{"compound": "Pt2TiGe", "space_group": "Imm2", "method": "r²SCAN", "density [g/cm^3]": 12.50, "E_compound − E_competing phases [meV per atom]": 118, "atomization energy per atom [eV atom⁻¹]": 5.73, "D(E_F) [per eV per atom]": 0.48}
{"compound": "InGa7As8", "space_group": "F-43m", "method": "r²SCAN", "density [g/cm^3]": 5.32, "E_compound − E_competing phases [meV per atom]": 14, "atomization energy per atom [eV atom⁻¹]": 3.26}
{"compound": "MgIn2SnP4", "space_group": "No. 121", "method": "HSE", "calculated E_g (direct) [eV]": 1.81}
{"compound": "PtB", "space_group": "No. 194", "method": "r²SCAN", "ΔE_f [eV atom⁻¹]": 0.07}
{"compound": "AlGe5", "space_group": "No. 25", "method": "r²SCAN", "ΔE_f [eV atom⁻¹]": 0.02}
{"compound": "olivine-type CaMnGeO4", "method": "r²SCAN+U+rVV10", "modulus of elasticity in shear [GPa]": 46, "Young's modulus E [GPa]": 121}
{"compound": "Cr3Nb2WO12", "space_group": "No. 109", "method": "a test of r²SCAN+U's magnetic order (no splitting calculated)", "mean altermagnetic spin-splitting energy calculated with the HSE06 hybrid functional [eV]": 0.000}
{"compound": "CuPd2F6", "space_group": "P21/c", "method": "r²SCAN", "calculated band gap [eV]": 1.29}
{"compound": "ScTiCoPd4Pt", "space_group": "No. 123", "method": "r²SCAN", "maximum local magnetic moment [μ_B]": 1.83, "μ_0M [T]": 0.14, "abs(P(E_F)) [%]": 76, "energy of the lowest non-ferromagnetic order relative to the ferromagnetic state [meV per magnetic atom]": 26}
{"compound": "HfTiReAu", "space_group": "No. 129", "method": "r²SCAN", "modulus of elasticity in shear [GPa]": 51, "Young's modulus E [GPa]": 140}
{"compound": "Ti7Mn8Sn5", "space_group": "No. 87", "method": "r²SCAN", "mean atomic volume [Å³/atom]": 16.7}
{"compound": "Ba3Al2Ir2O12", "space_group": "Pn-3m", "method": "r²SCAN", "compression modulus [GPa]": 171}
{"compound": "Ag3InGeO5", "space_group": "No. 11", "method": "r²SCAN+rVV10", "density [g/cm^3]": 7.46, "E_compound − E_competing phases [meV per atom]": 21, "atomization energy per atom [eV atom⁻¹]": 4.15}
{"compound": "CuV8O20", "space_group": "No. 38", "method": "r²SCAN", "modulus of elasticity in shear [GPa]": 28, "Young's modulus E [GPa]": 72}
{"compound": "La15Ni8O32", "space_group": "Cm", "method": "r²SCAN", "density [g/cm^3]": 6.89, "E_compound − E_competing phases [meV per atom]": 20, "atomization energy per atom [eV atom⁻¹]": 6.29, "D(E_F) [per eV per atom]": 0.05}
{"compound": "Ba2Ni3Ir5", "space_group": "R-3m", "method": "r²SCAN", "ΔE_f [eV atom⁻¹]": -0.06}
{"compound": "Sc3HfIrPt3BiSb3", "space_group": "No. 160", "method": "GGA-PBEsol", "mean atomic volume [Å³/atom]": 21.2}
{"compound": "Cu3GaO3", "space_group": "No. 1", "method": "r²SCAN", "energy of the lowest non-ferromagnetic order relative to the ferromagnetic state [meV per magnetic atom]": -34}
{"compound": "Cu11V4O16", "space_group": "P-4m2", "method": "r²SCAN", "mean atomic volume [Å³/atom]": 11.6}
{"compound": "BaSr2Mn4Cd2As4", "space_group": "I4/mmm", "method": "r²SCAN", "calculated band gap [eV]": 0.00}
{"compound": "Mo3Co2C", "space_group": "P4132", "method": "r²SCAN", "calculated band gap [eV]": 0.00}
{"compound": "V3AlBi", "space_group": "P21/m", "method": "r²SCAN+rVV10", "ΔE_f [eV atom⁻¹]": -0.13}
{"compound": "Zn2HfGeO6", "space_group": "No. 146", "method": "r²SCAN+rVV10", "total magnetic moment per atom [μB per atom]": 0.00}
{"compound": "VMnC", "space_group": "No. 31", "method": "r²SCAN", "total magnetic moment per atom [μB per atom]": 0.00}